When HfTiN2Cl2 (Pmm2) is calculated with PBE+D3(BJ), the bulk modulus K is 46 GPa.

We ran PBE on a neutral B vacancy in cristobalite-type BAsO4 (I-4) (30-atom cell) and found that its net spin magnetisation per cell is 1 Bohr magnetons and its maximum local spin moment is 0.386 Bohr magnetons.

We ran MS2 on an Al atom occupying a Ge lattice site (AlGe) in a sheet of GeSe (25% Al) (remark: doubtful) and found that its net spin magnetisation per cell is 0.248 Bohr magnetons and its maximum local spin moment is 0.061 Bohr magnetons.

When CaSb2 (Cmcm) is calculated with PBEsol, the cell parameter a is 4.580 angstrom, the lattice constant b is 16.66 angstrom, the lattice constant c is 4.268 angstrom, the ρ is 5.783 g/cm3, the average nearest-neighbor distance is 3.105 angstrom and the shortest interatomic distance is 2.978 angstrom.

When Cl8HfTi (P2) is calculated with HSE06, the theoretical Eg is 3.63 eV.

When a sheet of Hf3ZrS8 is calculated with r2SCAN, the harmonic average of the effective mass of holes over crystal directions is 0.272 m₀.

We ran LDA on the (11-20) Ge3SSeTe surface (P3m1) (7.9 Å film) and found that its electron affinity is 4.29 eV.

When CN2Ti3 (P-3m1) is calculated with PBE (remark: without LO-TO splitting), the ω_max(Γ) is 643 cm-1.

When the (11-20) O3-NaO2Sc surface (6.3 Å film) is calculated with RPBE, the electron affinity is 0.80 eV.

We ran LDA on the (100) SiSn surface (Pmma) (10.5 Å film, hydrogen-capped) and found that its electron affinity is 3.71 eV.

We ran PBEsol on a Ga atom occupying a Sn lattice site (GaSn) in Ag2CuSn (Pmn21) (1 in 8) and found that its electronic density of states near the Fermi level (within about 0.4 eV) is 0.268 states/eV per atom.

When the (11-20) BInSb2 surface (P3m1) (4.0 Å film) is calculated with PBEsol, the electron affinity is 4.31 eV.

We ran LDA on the (110) B2 AlRh surface (Pm-3m) (6.4 Å film) and found that its E_vac − EF is 4.85 eV.

We ran HSE06 on the (11-20) AlAs3GaIn surface (P3m1) (8.3 Å film) and found that its theoretical smallest direct gap is 1.849 eV.

We ran WC on the (0001) surface of SnO2 (P3221) (10.6 Å film) (remark: doubtful: it includes the strain energy of another functional's geometry) and found that its surface energy γ is 0.40 J/m^2.

When In2PSb (R3m) is calculated with PBE, the cell parameter a is 4.450 angstrom, the lattice constant c is 21.91 angstrom, the ρ is 5.070 g/cm3, the average nearest-neighbor distance is 2.659 angstrom and the shortest interatomic distance is 2.581 angstrom.

We ran PET-OMAD-S+D3(BJ) (machine-learned potential) on MoS2Se2W (Pm) and found that its V/N is 17.7 Å3/atom.

We ran r2SCAN on the (010) surface of HfNb2TiC4 (C2/m) (6.3 Å film) and found that its E_vac − EF is 3.78 eV.

When Li4NH (C2/c) is calculated with r2SCAN, the lattice constant b is 9.833 angstrom.

When the (11-20) surface of LaYO3 (P3m1) (9.5 Å film) is calculated with r2SCAN (remark: doubtful: it includes the strain energy of another functional's geometry), the surface energy γ is 1.24 J/m^2.

We ran PBEsol on BrN3SnTi2 (P4/mmm) and found that its cell parameter a is 3.058 angstrom and its lattice constant c is 9.696 angstrom.

We ran PBE on the (11-20) NiRuSi4 surface (R-3m) (5.8 Å film) and found that its E_vac − EF is 4.76 eV.

When Sn substituting for In in Y2Sc2InN5 (R3m) (1 in 4) is calculated with r2SCAN, the cell parameter a is 3.326 angstrom, the lattice constant c is 40.43 angstrom, the mean distance between the dopant and its 6 nearest neighbours is 2.273 angstrom and the volume change per atom is -0.460 %.

When CdHgTe2 (P-4m2) is calculated with PBE+D4, the formation energy referenced to the F-43m phases of HgTe and CdTe is 3.497 meV atom⁻¹.